DFT results

Crystal, Symmetry, System, Method, Remark, Result
KHgN3O6, R3, -, AM05, doubtful, hole effective mass (harmonic mean over directions) 1.311 mₑ
Hf2V3Os, R-3m, -, r2SCAN, -, ρ 12.01 g/cm^3; average distance from each atom to its closest neighbor 2.716 angstrom; a 5.170 angstrom; c lattice constant 12.54 angstrom; mean distance d_avg of the 6 nearest atoms from the Os site 2.569 angstrom
Pt2Si3, P6_3/mmc, -, OFR2, -, 589 nm reflectivity 47.23 %; refractive index at 589 nm 2.930; k at 589 nm 2.601; refractive index at 193 nm 2.096; k at 193 nm 2.007
Sb4As2TeS3, Cm, +1.6% uniaxial strain along [010], HSE06+D3, -, theoretical VBM–CBM gap 0.6 eV
TaRh3Co3Al, Amm2, -, MACE-MPA-0 (machine-learned potential), -, bulk elastic modulus 213 GPa
Y4Hf2As5P, Cm, +2.4% [010] uniaxial strain, r2SCAN, -, "near-Fermi-level density of states (DOS, window half-width ≈ 0.4 eV) 0.270 states/eV per atom; E_strained − E_unstrained 5.708 meV per atom; applied uniaxial stress (σ > 0 for tension) 3.411 GPa"
AgAuCaO2, C2/c, -, PBEsol, -, theoretical VBM–CBM gap 1.3 eV
CsK2RhO2, I4/mmm, biaxially strained by +3% in the (001) plane, mBJ, -, magnetic moment 0.3 μB per atom